DFT results

r2SCAN predicts that Pt$_6$ZrSc in P6$_3$/mmc has a density of 16.89 g/cm3, a decomposition energy (negative if stable) of 33 meV/atom, a cohesive energy (E$_{coh}$) of 6.57 eV/atom and a total DOS at the Fermi energy of 0.61 per eV per atom.
HSE06 predicts that barium digermanate (BaGe$_2$O$_5$) in Cmce has a calculated energy gap of 3.91 eV.
BSE on r2SCAN gives niobium oxide arsenate (NbAsO$_5$) in C2/c an O K-edge XLD of 2.16 Mb and a BSE core-exciton binding energy of the first O K-edge peak of 0.0 eV.
HSE06 predicts that SiTeS in C2/m has a calculated energy gap of 1.87 eV.
perturbation theory (r2SCAN) predicts that anti-K2NiF4-type Bi$_2$Ca$_4$O has a high-frequency dielectric constant used as input to AMSET of 8.7.
r2SCAN predicts that AgZr$_5$Sb$_3$ in P6$_3$/mcm has a density of 7.99 g/cm3, a decomposition energy (negative if stable) of -13 meV/atom, a cohesive energy (E$_{coh}$) of 5.04 eV/atom and a total DOS at the Fermi energy of 0.49 per eV per atom.
G₀W₀@r2SCAN, with spin-orbit coupling where it matters, at 300 K gives HfCs$_2$O$_3$ in Cmcm a p-type DOS effective mass m$_d$* at the G₀W₀ level of 4.78 mₑ.
PBEsol gives Ga$_4$Rh$_4$Ca$_3$ in I-43m a total magnetic moment per atom of 0.00 μB/atom.
r2SCAN gives the (101) surface of HfTaC in Pnma a specific surface energy of 2.55 J/m^2.
r2SCAN gives Nb$_2$SbS$_2$ in P2$_1$/m an E$_{form}$ of -0.92 eV/atom.
HSE06 gives BiMg$_3$Sb in P3m1 a calculated minimum direct band gap of 0.97 eV, a calculated fundamental gap including spin–orbit effects of 0.00 eV, a density of 4.98 g/cm3 and a decomposition energy (negative if stable) of 8 meV/atom.
r2SCAN+U predicts that MnMg$_6$CaO$_8$ in P4/mmm has a largest atomic magnetic moment of 4.11 μB, a μ$_{0M}$ of 0.00 T and an energy of the lowest non-ferromagnetic order relative to the ferromagnetic state of -52 meV per magnetic atom.
r2SCAN+rVV10 predicts that a (121)-oriented surface of SnGa$_4$Sb$_2$Se in I-4 has a specific surface energy of 0.67 J/m^2.
r2SCAN gives a (011)-oriented surface of ScB$_3$O$_6$ in Ibam a specific surface energy of 0.69 J/m^2.
r2SCAN gives double perovskite ReMnCa$_2$O$_6$ in P2$_1$/c a bulk modulus B$_0$ of 130 GPa.
r2SCAN+U gives Mn$_3$Sr$_4$O$_{10}$ in Cmce an E$_{form}$ of -2.63 eV/atom.